Computed values

Cu1 F8 Mg1 Sr1 in Cm / DFT (PBEsol) (remark: doubtful: the cell and its end members may not have kept one structure) / energy of mixing from Mg2CuF8 and Sr2CuF8 in the C2/m structure: 25.66 meV/atom